Calculations on the gas-phase dissociation GeMeCl2 → GeMeCl + Cl with CCSD(T)//ωB97X-D3(BJ) (remark: not checked against measurements) yield a bond cleavage energy at 0 K of 2.56 eV.